## bare, unpassivated (100) MgO, Xe atom (no bond to the surface) of reacted XeF2 (split into Xe (with no bond to the surface) and 2 × F (on Mg)), adsorbed at an areal density of 0.71/nm²
PBEsol ΔSCF on r2SCAN+rVV10 geometries results
remark: not checked against measurements; other products may be lower
Xe 3d5/2 binding energy shift relative to Xe bonded to 2 F in gas-phase XeF2: -4.36 eV